DFT results

Sr3Al3TaSi2O14 (P321), neutral Si vacancy, Si-rich / r2SCAN meta-GGA / formation energy E_f: 13.11 eV
ordered ZnTe₀.₂₅Se₀.₇₅ (R3m, #160), neutral vacant Zn site (VZn), 3a position, fractional coordinates 0, 0, 0, zinc-rich environment / r2SCAN+rVV10 / formation energy E_f: 1.73 eV
lautite (CuAsS) (Pnma, #62), neutral vacant Cu site (VCu), copper chemical potential at its upper limit / r2SCAN meta-GGA / formation energy E_f: 0.40 eV
Co₃ZrB₂ (R3̄m, #166), neutral vacant Co site (VCo), Wyckoff position 18h (0.17, 0.83, 0.53), in the Co-rich limit / r2SCAN meta-GGA / formation energy E_f: 2.22 eV
Zr5Rh2In4 (Pbam), neutral Rh vacancy, Rh-rich / r2SCAN meta-GGA / formation energy E_f: 2.50 eV
MgFe₂P₂O₈ (P1, #1), neutral vacant Mg site (VMg), magnesium chemical potential at its upper limit / r2SCAN+U / formation energy E_f: 5.51 eV
Cr₃GeN (P4̄2₁m, #113), neutral vacant Cr site (VCr), 4e site (0.21, 0.71, 0.43), under Cr-rich conditions / r2SCAN meta-GGA / formation energy E_f: 0.63 eV
gadolinium cuprate (I4/mmm, #139), neutral vacant Cu site (VCu), copper chemical potential at its upper limit / r2SCAN meta-GGA / formation energy E_f: 1.77 eV
Ga₂Sr₃O₆ (I4/mmm, #139), neutral vacant O site (VO), 8g (0, 0.5, 0.08), oxygen-rich growth / r2SCAN meta-GGA / formation energy E_f: 4.68 eV
Al2Ge2O7 (C2/c), neutral Ge vacancy, Ge-rich / r2SCAN meta-GGA / formation energy E_f: 10.88 eV
MgZn2N2 (P-3m1), neutral Mg vacancy, Mg-rich / r2SCAN meta-GGA / formation energy E_f: 2.70 eV
Ru₂Y₅O₁₂ (C2/m, #12), neutral vacant Y site (VY), 4i, frac. coords. 0.31 0 0.67, μ_Y at the Y-rich limit / r2SCAN meta-GGA / formation energy E_f: 12.71 eV
chromium phosphide (Pnma, #62), neutral vacant Cr site (VCr), chromium chemical potential at its upper limit / r2SCAN meta-GGA / formation energy E_f: 1.93 eV
Ba3YB9O18 (P63/m), neutral B vacancy, site 6h at 0.5 0.12 0.25, B-rich / r2SCAN meta-GGA / formation energy E_f: 9.09 eV
TiNiLa₂O₆ (P2₁/c, #14), neutral vacant Ni site (VNi), nickel chemical potential at its upper limit / r2SCAN+U / formation energy E_f: 4.26 eV
SnAu₂Sc₂ (P4/mbm, #127), neutral vacant Sn site (VSn), tin chemical potential at its upper limit / r2SCAN meta-GGA (remark: Another defect let the crystal relax to a form that is 11 meV per atom lower, so the crystal is unstable at 0 K, and these numbers are for the undistorted form) / formation energy E_f: 2.12 eV